First-principles data

r²SCAN run on PbHfSiO5 in C2/c, -0.75% biaxial strain in the (100) plane (remark: doubtful) finished: electron effective mass m* = 1.38 m_0
r2SCAN+D3(BJ) run on C6H2Br2N2O in P212121, at 4 GPa finished: electron effective mass m* = 3.24 m_0
r²SCAN run on IrBiS in P213, -2.4% uniaxial strain along [001] finished: electron effective mass m* = 0.41 m_0
DFT-LDA run on N in Immm (remark: doubtful: it relaxed to a cell whose proportions differ from the given one's by over 8%) finished: electron effective mass m* = 1.38 m_0
SCAN run on KCdCO3H in P-6m2 finished: electron effective mass m* = 0.36 m_0
vdW-DF-cx run on ordered Ge0.5Si0.5O2 in Fdd2, +3% uniaxial strain along [001], other dimensions held finished: electron effective mass m* = 0.55 m_0
LDA+U run on CdMgO2 in I-42d finished: electron effective mass m* = 0.23 m_0
GGA-PBEsol run on GaBP2 in P-4m2 (remark: doubtful: the gap is so narrow that the bands may be inverted) finished: electron effective mass m* = 0.25 m_0
r2SCAN+D3(BJ)+SOC run on Cu2HgSiSeS2Te in Cm (remark: doubtful) finished: electron effective mass m* = 0.24 m_0
GGA-PBEsol run on La3Al15Si5O37 in Cc (remark: doubtful: the cell isn't fully relaxed) finished: electron effective mass m* = 0.54 m_0
r²SCAN run on SrPdO3 in P63/mmc, on the lattice of BaPdO3 finished: electron effective mass m* = 1.12 m_0
MS1 run on ordered HfSn0.5Si0.5O4 in P2/m finished: electron effective mass m* = 0.47 m_0
r2SCAN+D3(BJ) run on C9H5N in P-1, at 4 GPa (remark: doubtful) finished: electron effective mass m* = 2.10 m_0
r²SCAN run on Sc2Bi4O9 in C2/m finished: electron effective mass m* = 1.32 m_0
r²SCAN run on Sr3V2O8 in C2/m, on the lattice of Ca3V2O8 finished: electron effective mass m* = 2.08 m_0
HSE run on AgAlTiSe4 in I-4, on the lattice of AgAlSnSe4 finished: electron effective mass m* = 0.93 m_0
r²SCAN run on ScGe3O6H3 in R3m, at 3 GPa finished: electron effective mass m* = 0.76 m_0
SOGGA run on LiIrSi2O6 in R3 finished: electron effective mass m* = 0.70 m_0
GGA-PBEsol run on Ba3Sc2Bi4 in C2/m (remark: doubtful: the gap is so narrow that the bands may be inverted) finished: electron effective mass m* = 1.02 m_0
HSE run on CsAs4N3O6 in P6/mmm, +5.4% shear strain between [1-100] and [11-20] finished: electron effective mass m* = 0.45 m_0
r2SCAN+D3(BJ) run on C4H6O2 in Fdd2, at 4 GPa finished: electron effective mass m* = 1.60 m_0
r²SCAN run on AgGaSO in P1, P1 order with 60% unlike pairs finished: electron effective mass m* = 0.20 m_0
TASK run on CaPbTe2 in P4/mmm, on the lattice of CaSnTe2 finished: electron effective mass m* = 0.16 m_0
rVV10 run on C50H48N6Se2 in P-1 (remark: doubtful) finished: electron effective mass m* = 2.43 m_0
TASK run on Cu2Sb2O2SSe in P4mm finished: electron effective mass m* = 0.28 m_0
revTPSS run on Rb2Ag2HfS4 in C222 finished: electron effective mass m* = 0.37 m_0
GGA-PBEsol run on Tl2CdSiS4 in I-42m finished: electron effective mass m* = 0.38 m_0
r2SCAN+D3(BJ) run on C4H5NO4Te in P-1 (remark: doubtful) finished: electron effective mass m* = 2.00 m_0
mBJ run on Cd2ZnSSe2 in Cmc21, -1.2% uniaxial strain along [100] finished: electron effective mass m* = 0.20 m_0
r²SCAN run on CdPb4SSe4 in I4/m, on the lattice of MgPb4SSe4 (remark: doubtful) finished: electron effective mass m* = 0.23 m_0
GGA-PBEsol run on Ga4B3Sb7 in R3 (remark: doubtful) finished: electron effective mass m* = 0.30 m_0
vdW-DF-C09 run on cubic BaZrO3 in Pm-3m, -3% biaxial strain in the (110) plane finished: electron effective mass m* = 0.45 m_0